First-principles data

Task: estimate the a learned potential, Reuss's bound at 300 K, on a structure that the potential relaxed and DFT didn't result for Sc3P [Pnma].
Answer: Reuss bulk modulus at 300 K by a learned potential 76.6 GPa